DFT results

Q: What does r2SCAN give for rhombohedral Li₅Sn₂ [R3̄m]?
A: The shear modulus is 26 GPa and the Young's modulus is 61 GPa.

Q: What does r2SCAN give for orthorhombic SrTi₂O₅ [Cmcm]?
A: The shear modulus is 56 GPa and the Young's modulus is 148 GPa.

Q: What does r2SCAN give for tetragonal Cs₃Mg₂F₇ [I4/mmm]?
A: The shear modulus is 23 GPa and the Young's modulus is 60 GPa.

Task: estimate the r2SCAN result for C15 Laves phase BaPd2 [Fd-3m].
Answer: shear modulus 27 GPa and Young's modulus 72 GPa

Q: What does r2SCAN give for tetragonal Y₄Ge₂N [I4/mmm]?
A: The shear modulus is 53 GPa and the Young's modulus is 132 GPa.

Task: estimate the r2SCAN result for Sr2Cu(PO4)2 [C2/m].
Answer: shear modulus 31 GPa and Young's modulus 82 GPa

Task: estimate the r2SCAN result for triclinic CrTe₈Se₇O₃₂ [P1].
Answer: shear modulus 21 GPa and Young's modulus 51 GPa

Task: estimate the r2SCAN result for orthorhombic Y₆Co₂In [Immm].
Answer: shear modulus 30 GPa and Young's modulus 77 GPa

Q: What does r2SCAN give for orthorhombic SrPd [Cmcm]?
A: The shear modulus is 20 GPa and the Young's modulus is 53 GPa.

Task: estimate the r2SCAN+U result for SrSc7Cr8Te8O48 [P-1].
Answer: shear modulus 88 GPa and Young's modulus 224 GPa

Q: What does r2SCAN+rVV10 give for tetragonal Sc₂Ni₂Sn [P4/mbm]?
A: The shear modulus is 46 GPa and the Young's modulus is 121 GPa.

Q: What does r2SCAN give for rhombohedral GdBiO₃ [R3̄]?
A: The shear modulus is 36 GPa and the Young's modulus is 94 GPa.